First-principles data

NaLiTe (No. 216)
functional: PET-MAD-S 1.6 (machine-learned potential)
longitudinal speed of sound in a polycrystal: 3.455 km/s
transverse speed of sound in a polycrystal: 1.847 km/s
elastic Debye temperature: 203.1 K

α-titanium, under biaxial strain of +1.2% in the (101̄0) plane
functional: HSE
remark: without LO-TO splitting
highest zone-center phonon frequency: 179 cm-1